Simulation summary

Task: estimate the PBE+D3 result for As1 Ga6 In2 P6 Sb1 (#8) (remark: doubtful: it includes the strain energy of another functional's geometry).
Answer: formation energy per atom -0.31 eV atom⁻¹

Task: estimate the DFT-r2SCAN result for the (001) surface of InI (Cmcm) (7.0 Å film).
Answer: VBM depth below vacuum 5.47 eV

Q: What does DFT (LDA) give for a (110) slab of SiSe$_{2}$ (silicon diselenide) (#122) (d$_{slab}$ = 8.5 Å) (remark: doubtful: it includes the strain energy of another functional's geometry)?
A: The surface energy σ is 0.64 J/m2.

Q: What does RPBE give for ordered Sn$_{0.5}$Ge$_{0.5}$ (#156)?
A: The density of states N(E) averaged over approximately E$_{F}$ ± 0.4 eV is 0.125 states/eV per atom.